Simulation summary

With harmonic transition-state theory on optB88-vdW//rev-vdW-DF2, we obtain for the reaction AlCl3* → AlCl2* + Cl* on Al-terminated γ-TiAl(110) precovered with 8.8 Cl per nm² (1.37 nm² cell) (remark: the same calculation in rev-vdW-DF2 missed its lab check on clean surfaces' barriers; the layer has a lower arrangement that the search missed; the surface itself rearranges; the layer rearranges into a higher form than its reference, and a lower one may exist; the search may have missed a lower arrangement of the layer; may include a further rebuilding of the surface; the layer is metastable; only an estimate, as no saddle converged; may be too fast, as any rise to the separated fragments isn't counted) a log10 of the reaction probability per collision from the gas (300 °C, if the layer doesn't block it) of -10.7.
With HISS, we obtain for an F-decorated N vacancy near the interface of Al$_{0.25}$Ga$_{0.75}$N grown pseudomorphically on GaN(0001) (1.6 Å into the Al0.25Ga0.75N from interface 2, the N face, (000-1), of GaN against Al0.25Ga0.75N) (remark: one site in one model; not checked against measurements) a passivation reaction energy (negative if exothermic) exchanging atoms with F2 molecules (Fermi level at mid-gap of GaN) of -5.03 eV and a passivation reaction energy (negative if exothermic) from HF, releasing 1/2 H2 (Fermi level at mid-gap of GaN) of -1.99 eV.
Calculations on Te-doped diamond (Fd-3m) with [Te] = 5.5×10²¹ cm⁻³ (3.12 at.% on C sites) (periodic array of neutral dopants, at the undoped r2SCAN lattice, lowest competing form, site symmetry 3m) with r2SCAN (remark: not checked against measurements) yield an energy relative to the preferred form with site symmetry 3m of 0.13 eV, a mean nearest-neighbor distance of Te of 1.921 Å, a shortest nearest-neighbor distance of Te of 1.910 Å, a longest nearest-neighbor distance of Te of 1.956 Å and a displacement of Te from the lattice site of 0.09 Å.
Calculations on the etch step (*O)3Si(CH3) + CF3(g) → (*O)3Si(CH2•) + CHF3(g) (CF3• taking H) on α-cristobalite SiO2(101) with 4.9 single silanols per nm² (1.63 nm² cell) with rev-vdW-DF2//r2SCAN+rVV10 (remark: r2SCAN+rVV10 missed its lab check on barriers; a barrierless path may exist; semilocal DFT tends to lower or remove radicals' barriers) yield an activation barrier (from the adsorbed state) of 0.43 eV, a transition-state energy (relative to the separated reactants) of 0.21 eV, a reverse barrier (from the adsorbed products) of 0.52 eV and an overall barrier (largest rise from any state to a later one, desorption included) of 0.43 eV.
Calculations on HCl/a-Al$_2$O$_3$ (coverage 14.4 nm⁻², clean starting surface) (1.11 nm² cell) with r2SCAN+rVV10 (remark: a rebuilt layer, which a real surface needn't reach; from a provisional projection; one patch of a glass that a learned potential made) yield a mean H-O ICOHP (added H bonded to 1 O) of -8.80 eV and a mean H-O bond order ICOBI (added H bonded to 1 O) of 0.71.
With HSE06, we obtain for an O interstitial near where Al$_2$O$_3$ meets the (0001) face of Al$_{0.25}$Ga$_{0.75}$N (5.4 Å into the Al0.25Ga0.75N from interface 2, the N face, (000-1), of Al0.25Ga0.75N against Al2O3, bonded to 2 Al + 2 Ga at charge +2, bonded to 2 Al + 1 N at charge 0, Fermi level at the VBM of Al0.25Ga0.75N, against O2 molecules) (remark: one site in one model; includes a wider rearrangement of the stack; the defect moves or rebonds away from this site; not checked against measurements) a formation energy (charge +2) of -1.76 eV and a formation energy (charge +1) of -0.28 eV.
Calculations on V on Ni's site in amorphous Ni55W45 (mean over sites) with PBEsol on r2SCAN geometries (remark: the same calculation in r2SCAN missed its lab check; a learned potential made the glass; only 1 site gave a value; sites were chosen for an easy hop of the host's atom) yield an activation energy of the vacancy hop relative to Ni's own (barrier difference less binding) of -0.09 eV.
Calculations on $\mathrm{Ag_{Si}}$ in zincblende SiGe (an ordered alloy, net spin 2 μB at charge +1 and 1 μB at charge 0) with HISS (remark: the spin is unsure; such values missed their lab check) yield a vertical emission energy if radiative (electron capture at charge +1) of 1.03 eV, a vertical photoionization energy (electron release from charge 0) of 1.17 eV, a vertical emission energy if radiative (hole capture at charge 0) of 0.18 eV and a vertical photoionization energy (hole release from charge +1) of 0.32 eV.
Calculations on the $\mathrm{Ca_{Zr}}$-$\mathrm{F_{O}}$ associate in baddeleyite (zirconium(IV) oxide) (charge 0, spin 1/2, on the O site with 3 Zr at a mean 2.09 Å, about C1 symmetry, nucleus: Zr with 7 O at 2.05 to 2.30 Å, 4.03 Å from the atom with the most spin) with DD-PBE0 on HSE06 geometries (remark: this charge is never the stable one; the isotropic part is numerically unsure by about 3 MHz; the isotropic part lacks core polarization) yield an isotropic ⁹¹Zr hyperfine coupling a of -9.06 MHz.
With r2SCAN-D4/SMD//B3LYP-D4, we obtain for the wet-chemical oxidation of the Si-H bond in a Si(SiH$_3$)F$_2$-H cluster representing silicon by aqueous ClO⁻ (3 further explicit waters, etchant at 1 mol/L, multistep oxidation) (remark: this method missed its lab check; only the oxidant's O transfer was searched, and its Cl transfer may be much faster) a Gibbs energy barrier at 25 °C (largest rise from the reactants or any minimum reached first) of 46.7 kJ/mol and a log10 of the Eyring rate per bond in s⁻¹ (25 °C, 1 mol/L of etchant) of 4.6.
Calculations on a C atom (bonded to O and 2 C, and to Co of the surface; one of 2 alike) of intact adsorbed acetylacetone (enol) on uncovered (0001) face of cobalt (coverage 1.19 per nm²) with RPBE ΔSCF on r2SCAN+rVV10 geometries (remark: not checked against measurements) yield a core-level C 1s binding-energy shift (relative to C bonded to O and 2 C in gaseous Hacac, C-O 1.25 Å, C-C 1.43 to 1.50 Å, after adding the adsorbate-free surface's work function) of -2.46 eV.
With r2SCAN+rVV10, we obtain for the band of the antisymmetric W-F stretch of F bonded to W (mixed with the Ga-O stretch of OH bonded to Ga and In; 2 modes per cell) at the reacting site after the step O-H* + O-WF5* → (O)2WF4* + HF (earlier: WF6 binds at O-H and loses F as HF) on amorphous InGaZnO$_4$ with 6.9 OH/nm² (1.2 nm² cell) (remark: such values missed their lab check in r2SCAN+rVV10; one small patch, and a learned potential made the glass; the product may have lower forms) a harmonic wavenumber of the band's lowest mode of 545 cm-1 and a harmonic wavenumber of the band's highest mode of 561 cm-1.